Computed values

Compound  Space group  Case  Functional  Remark  Result
NTi₂  P4₂/mnm  C trapped at a vacancy of N, vacancy creation plus C insertion beside 6 Ti, CH₄ dissociating to supply C and give off H₂, removed N at the pure element's chemical potential  DFT-r2SCAN  not checked against measurements  solution energy (without zero-point energy) 3.27 eV; solution energy (with zero-point energy) 2.71 eV
amorphous SiO₂ with a surface Si-CH₃ density of 4.1 nm⁻²  -  etch step (*O)3Si(CH3) + HCl(g) → (*O)3SiCl + CH4(g) (HCl replacing CH3), initial d(Si-O) = 1.61, 1.64, 1.66 Å and d(Si-C) = 1.84 Å at the reacting Si, 1.84 Å bond broken, cell area 1.45 nm²  rev-vdW-DF2//r2SCAN+rVV10  r2SCAN+rVV10 missed its lab check on barriers; may include the release of crowding strain; one patch of a glass that a learned potential made; one site of one small amorphous model  activation barrier (from the adsorbed state) 2.14 eV; transition-state energy (relative to the separated reactants) 1.77 eV; reverse barrier (from the adsorbed products) 2.94 eV
free-standing ZrO₂ slab (parent phase: tetragonal P42/nmc, orientation: (110), cation layers: 6)  -  indexed with a = 3.6 Å, b = 3.6 Å, c = 5.2 Å, 1 × (O → 2 Cl) per 26 Å² surface cell on each side  PBEsol on r2SCAN+rVV10 geometries  not checked against measurements; it may have no barrier to the lower form; only metastable  surface energy (mean of both faces, relative to the crystal and free HCl and H2O at 0 K) 1.0 J/m²; energy relative to the bulk monoclinic (P21/c) phase and free HCl and H2O at 0 K 348.3 meV per cation; energy change from the bare film (per O replaced by 2 Cl, taking up HCl and giving off H2O, negative if favorable) -1.395 eV; magnitude of the difference between its faces' vacuum levels 0.03 eV
CpH* on TiN(100) (N/Ti termination)  -  -  rev-vdW-DF2  -  zero-point energy change on adsorption 0.03 eV; net Bader charge on the adsorbate -0.06 e; work function change on adsorption (one adsorbate per 1.07 nm²) -0.35 eV; highest harmonic wavenumber of the adsorbate 3131 cm-1
gas-phase reaction CH3NHCN → CH3 + NHCN  -  -  ωB97M(2)//PBE0-D3(BJ)  -  reaction enthalpy at 298 K 327.2 kJ/mol
thermal ALD of PtSi on Si-terminated PtSi(011) (axes b < a < c) from PtCl2(CO)2, then SiH2I2  -  doses: 10 Pa for 2 s then 100 Pa for 10 s, with 5 s purges  a mean-field microkinetic model on optB88-vdW//rev-vdW-DF2 (worse than guessing on published processes)  this model missed its lab check; growth from the precursor alone may be false; the model has no sink for the precursor's carbon, so any that stays limits growth; some by-products' volatility is assumed; saturation is unsure, as dense layers rebuild the surface; self-limited growth, off the film's composition  net Pt growth per cycle (400 °C) 0.88 atoms/nm²; net Si growth per cycle (400 °C) 0.44 atoms/nm²
triply Ge-backbonded Ge dangling-bond defect with additional H close to where HfO₂ meets the (001) face of germanium  -  0.4 Å inside the Ge from interface 1, where its top (001) surface meets HfO₂  DFT-HSE06  one site in one model; a lower structure may be missing; not checked against measurements  passivation reaction energy (negative if exothermic) exchanging atoms with H2 molecules (Fermi level at mid-gap of Ge) -0.26 eV
atomic S adsorbed on Si(100)-(2×1), with one Cl on each dimer atom  -  coverage 0.85 per nm²  r2SCAN+rVV10  a bond of the surface opens  shortest bond from adsorbate S to surface Si 2.13 Å
amorphous InGaZnO4 with 6.9 OH per nm²  -  surface O atom (bonded to H and In; donating an H bond to O; 0.4 Å above the adsorbate-free surface's top heavy atom) beside intact adsorbed SiMe2(NMe2)2, coverage 0.86 per nm²  r2SCAN ΔSCF on r2SCAN+rVV10 geometries  its lab check passed, but had no case like this; one small patch, and a learned potential made the glass; the surface is metastable, as it has a lower form; a bond of the surface opens  core-level O 1s binding energy (from the vacuum level of the adsorbate-free surface, calibrated to one measured line) 534.85 eV; core-level O 1s binding-energy shift (relative to the substrate's own line) 0.30 eV; initial-state part of the O 1s shift (relative to the substrate's own line) -0.80 eV; final-state (screening) part of the O 1s shift (relative to the substrate's own line) 1.10 eV
amorphous gallium-zinc oxide (1:1 Ga:Zn)  -  Zn atom (with a share of the trapped electrons; neighbours O at 1.99, 2.02 and 2.02 Å; nearest metal Ga at 2.62 Å; 1.97 Å from the defect) at an O vacancy holding one H (charge -1; as H on metal; the missing O was bonded to 1 Ga and 3 Zn; nearest metals Ga at 1.5 Å, Zn at 1.7 Å, Zn at 1.8 Å, Zn at 2.0 Å and Ga at 3.3 Å)  DFT-r2SCAN  a learned potential made the glass; metals trap two of the electrons, and in HSE06 such forms are almost never as stable as charge +1  gain of s electrons in the atom's sphere (relative to the same atom without the defect) 0.06
gaseous SiF3(NEt2)  -  name: (diethylamino)trifluorosilane  binary-encounter-Bethe (BEB) theory on Hartree-Fock orbitals with an ωB97M-V threshold  not checked against measurements  total electron-impact ionization cross section at 70 eV 16.2 Å²; total electron-impact ionization cross section at 100 eV 16.5 Å²; total electron-impact ionization cross section at 200 eV 14.0 Å²; total electron-impact ionization cross section at 500 eV 8.62 Å²; total electron-impact ionization cross section at 1000 eV 5.34 Å²
Σ3 [1-10] (441)/(225) asymmetrical tilt grain boundary in bcc molybdenum  -  -  RPBE  the same calculation in r2SCAN missed its lab check  grain boundary energy 1.677 J/m²
the reaction POF3* → PF3* + O* on Ir(111) precovered with 2.9 PF3 per nm²  -  1.03 nm² cell  harmonic transition-state theory on RPBE//rev-vdW-DF2  any barrier to entering the layer is left out  log10 of the reaction probability per collision from the gas (300 °C, if the layer doesn't block it) -10.0
Ru(0001) with O adatoms occupying 25% of the hcp hollow sites in a (2×2) array  -  reaction Ru(tmm)(CO)3 → C7H5O3Ru* + H* (by C-H scission, on the surface's metal atoms; Ru(tmm)(CO)3 = tricarbonyl(trimethylenemethane)ruthenium), surface cell area 1.01 nm²  r2SCAN+rVV10  -  Bader charge of the reacting Ru atom at the transition state 0.19 e; Bader charge of the reacting C atom at the transition state -0.22 e; Bader charge of the reacting H atom at the transition state -0.08 e
polar orthorhombic (Pca21) Hf0.75Zr0.25O2 with uncompensated vacancies on 6.25% of the O sites  -  stress-free, one quasi-random Hf24Zr8O60 cell  r2SCAN+rVV10  -  density 9.383 g/cm³; effective polar phonon frequency 316 cm-1
gaseous AsMe  -  name: methylarsenic  r2SCAN-D4//ωB97X-D3(BJ)  not checked against measurements  vertical ionization energy 8.81 eV; vertical electron affinity 0.62 eV; adiabatic electron affinity 0.69 eV; anion vertical detachment energy 0.69 eV
amorphous In-Ga-Zn oxide (In:Ga:Zn = 10:1:1)  -  In atom (bonded to 6 O at 2.08 to 2.63 Å), defect-free, quenched sample 2  LAK on r2SCAN geometries  such values missed their lab check, which had only other elements; a learned potential made the glass  quadrupole coupling C_Q of ¹¹⁵In -201 MHz
AuLiMgSn  F-43m  relaxed using the r2SCAN functional  LAK + Boltzmann transport with a constant mean free path  the same calculation in r2SCAN missed its lab check; the lattice has imaginary phonons at 295 K in one or more functionals  ordinary weak-field Hall coefficient at 295 K (negative if electron-like) 2.17 ×10⁻¹⁰ m³/C
the gas-phase dissociation MoCl(CO)3 → MoCl(CO)2 + CO  -  -  PBE0-D3(BJ)//ωB97X-D3(BJ)  not checked against measurements; a ground state's spin is unsure  bond dissociation energy at 0 K 2.00 eV
4H-CSi  -  B_C–B_C pair, 4H polytype, charge +1, spin 1/2, on the quasi-cubic site of C and the quasi-cubic site of C, about C1 symmetry, nucleus: C with 4 Si at 1.88 to 1.90 Å, 3.24 Å from the atom with the most spin  DFT-HSE06  probably depends on the cell's size  principal ¹³C hyperfine value (smallest in size) -0.86 MHz; principal ¹³C hyperfine value (middle in size) -0.88 MHz; principal ¹³C hyperfine value (largest in size) 15.4 MHz; core-polarization part of the isotropic ¹³C hyperfine coupling -6.14 MHz
CuAl  C2/m  Al on Cu's site, the 4i Cu site whose nearest neighbor is Al at 2.38 Å, cell with β = 125°  r2SCAN + dilute-defect thermodynamics  not checked against measurements  effective formation energy at low temperature (stoichiometric crystal) 0.68 eV
Hf in place of one W atom 2.2 Å below the W(110) surface  -  -  RPBE on rescaled rev-vdW-DF2 geometries  the same calculation in rev-vdW-DF2 missed its lab check on pure metals  substitution energy (Hf taken from solid Hf, W returned to solid W) -0.15 eV; segregation energy (from the like site 4.4 Å deep, negative if this site is favored) 0.06 eV
GaN  -  P_N–V_N pair, charge state +3  DFT-r2SCAN  such values missed their lab check  initial-state N 1s binding-energy shift from the perfect crystal (one atom 2.9 Å from the defect's centre) 1.30 eV; initial-state N 1s binding-energy shift from the perfect crystal (mean over 2 atoms 3.5 Å from the defect's centre) 1.42 eV; initial-state N 1s binding-energy shift from the perfect crystal (one atom 4.0 Å from the defect's centre) 1.43 eV; initial-state N 1s binding-energy shift from the perfect crystal (mean over 2 atoms 4.2 Å from the defect's centre) 1.35 eV; initial-state N 1s binding-energy shift from the perfect crystal (mean over 2 atoms 4.5 Å from the defect's centre) 1.28 eV
ethanol adsorbed on clean Cu(100)  -  molecular adsorption, coverage 0.99 nm⁻²  rev-vdW-DF2  -  shortest bond from adsorbate O to surface Cu 2.20 Å
aqueous conversion of [Au(CH2N5)(H2O)] (linear, singlet, ligand bound by 1 ring N) to [Au(CH3N5)(OH)] (linear, singlet, ligand bound by 1 ring N, protonated at ring N)  -  balanced by liquid water; ligand, in any protonation state: 5-aminotetrazolate  ωB97M-V/SMD//B3LYP-D4 with 12 explicit outer waters and a learned potential's vibrations  not checked against measurements; unsure by about 10 kJ/mol  standard Gibbs energy change at 25 °C 25.0 kJ/mol
β-N₄Si₃  -  P_Si–Oᵢ pair, ground-state structure at each charge state q  DD-r2SCAN  not checked against measurements  transition level above valence band (0/-1) 2.25 eV; pressure coefficient of the transition level's height above the valence band (0/-1) 0 meV/GPa; pressure coefficient of the transition level's depth below the conduction band (0/-1) 15 meV/GPa
fluorine-doped silicate glass (SiOF) with 7 at% F (Si₃₆F₈O₆₈ supercell)  -  reaction Si-F + H2 → Si-H + HF of one molecule with one Si-F bond, one 1.59 Å bond selected for low TS energy, d(Si–F) = 1.59 Å and d(Si–O) = 1.60, 1.60, 1.62 Å at the attacked Si, leaving F bonded to 1 Si  r2SCAN+rVV10  barely checked against measurements; the glass is a bond-switching model; probably about 0.2 eV too low, to judge by coupled cluster on molecules  transition-state energy (relative to the free gas and the empty glass) 2.45 eV; activation barrier (from the molecule's lowest state beside the bond) 2.58 eV
gaseous Co(allyl)(CO)  -  name: (allyl)(carbonyl)cobalt  r2SCAN-D4//ωB97X-D3(BJ)  not checked against measurements; not a one-electron transition, so may not be a spectrum's first strong band  anion vertical detachment energy 1.62 eV
Pca2_1 ZrO₂:(Al,Si) with 12.5% Al and 6.25% Si on the cation sublattice and 3.12% charge-compensating V_O on the O sublattice  -  zero pressure, one Zr₂₆Al₄Si₂O₆₂ SQS  r2SCAN+rVV10  the polar phase is strongly distorted  volume per cation site 33.10 Å³; mean polar displacement of the anions from their fluorite sites 0.157 Å
gaseous Zr(NH2)3  -  name: triamidozirconium  ωB97M-V//ωB97X-D3(BJ)  -  Zr 4d share of the extra electron's orbital in the relaxed anion 43 %; Zr 5s share of the extra electron's orbital in the relaxed anion 42 %; share of the extra electron's orbital in the relaxed anion that lies outside the free atoms' occupied shells 10 %; root-mean-square radius of the extra electron's orbital in the relaxed anion 2.6 Å
substitutional nitrogen impurity (N_O) in amorphous Ga₂O₃  -  at the position of a host O atom formerly bound to Ga (1.82 Å), Ga (1.91 Å) and Ga (1.95 Å)  DFT-HSE06  a learned potential made the glass; not checked against measurements, and a related check on crystals missed; a single hole may be bound too weakly; one site in one model  transition level below conduction band (+1/0) 1.59 eV; transition level below conduction band (0/-1) 1.20 eV; transition level above valence band (+1/0) 2.09 eV; transition level above valence band (0/-1) 2.47 eV
AlN  -  H_N, 1×10²⁰ defects per cm³, -1 charge state, spin 1/2, H relaxed to an interstitial-like position next to its vacated site, excluding scattering by free carriers, orientationally averaged  r2SCAN + T-matrix and Boltzmann transport  this method missed its lab check on dopants that give free carriers; the defect's scattering is probably a little low; leaves out scattering by the defect's spin or reorientation; the change in the bonds probably reaches beyond the atoms calculated  lattice thermal conductivity at 200 K 141 W/(m K); lattice thermal conductivity at 400 K 86.7 W/(m K); lattice thermal conductivity at 600 K 65.7 W/(m K)